formula; case; theory; remark; result
Si–N bond cleavage in Si(CH₃)₂(NH₂)-NHSiH₃ (SiCN cluster model) by HF₂⁻ and NH₄⁺ in aqueous solution; microsolvated by 3 additional H2O, c(preassociated etchant) = 1 mol/L, associative path; ωB97M-V/C-PCM//B3LYP-D4; "this method missed its lab check; in ωB97M-V/SMD it lies below a neighboring minimum, so is no barrier from that side"; relative free energy of the second transition structure (H transfer) at 25 °C, with the sum of the isolated reactants set to zero 25.3 kJ mol⁻¹
aqueous cleavage of the Si-O bond of Si-OH at a corner of the cube Si8O12, whose other corners bear H (a cluster model of SiO2) by H3PO4; explicit solvation by 3 further H2O, 1 mol dm⁻³ etchant, by an associative mechanism; PBE0-D3(BJ)/SMD//B3LYP-D4; "this method missed its lab check; a structure keeps a stray imaginary mode; the vibrations don't confirm a saddle"; free energy at 25 °C of the second activated complex (3 hydrogen transfers) relative to the sum of the individual reactant free energies 74.8 kJ mol⁻¹
Ga–P bond cleavage in GaCl₂(H₂O)-PH₂ (a cluster model of GaP) by HCl in aqueous solution; route starting with metal binding of the new group, in 1 M pre-associated etchant with 3 extra explicit solvent waters; ωB97M-V/SMD//B3LYP-D4; "this method missed its lab check; the vibrations don't confirm a saddle; includes the metal's uptake of water; the metal may hold too few waters"; relative free energy of TS2 at 25 °C (Ga-Cl bond formation, separated reactants taken as zero) 13.4 kJ mol⁻¹
aqueous etch step in which HF₂⁻ breaks the Si-O bond of the Si(OH)₃-OSi(CH₃)₃ cluster (a model for a silylated oxide or low-k layer); explicit solvation by 3 further H2O, 1 mol dm⁻³ etchant, by an associative mechanism; ωB97M-V/C-PCM//B3LYP-D4; "this method missed its lab check; in ωB97M-V/SMD it lies below a neighboring minimum, so is no barrier from that side"; ΔG of TS2 vs. separated reactants (Si–O cleavage, 25 °C) 45.1 kJ mol⁻¹